| Formula | Symmetry | System | experiment | Theory | Result |
|---|---|---|---|---|---|
| Co(0 0 1) slab | Fd3̄m | 7.6 Å film | Co (phase not stated): mean surface energy 2.282 J/m² (high temperature, printed temperature unit doubtful) | DFT (PBE) | surface energy σ 2.42 J/m2 |
| InGa2Sb3 | Cm | (010) surface, 20.2 Å film | - | r2SCAN meta-GGA | mean nearest-neighbour (NN) spacing 2.678 angstrom; z_max − z_min of the slab's atomic positions 18.49 angstrom; minimum interatomic distance 2.632 angstrom |